DFT results

We ran r²SCAN+rVV10//rev-vdW-DF2 on the decomposition of CH3OH* to CH2OH* + H* on the (10-15) surface of ruthenium precovered with ethylbenzene at 1.8 molecules per square nanometer (1.69 nm² cell, PhEt: ethylbenzene) (remark: not checked against measurements) and found that its ΔE of reaction with adsorbates at infinite separation is -0.37 eV.